Calculated properties

Within DFT-PBEsol, O6 Sr1 W2 [C2/m, monoclinic] (-1% biaxial strain in the (001) plane) (remark: without LO-TO splitting) is found to have a highest zone-center phonon frequency of 768 cm-1.
Within DFT-r2SCAN, ordered Sn0.3Ge0.7 [R3m, rhombohedral] (remark: without LO-TO splitting) is found to have a highest zone-center phonon frequency of 269 cm-1.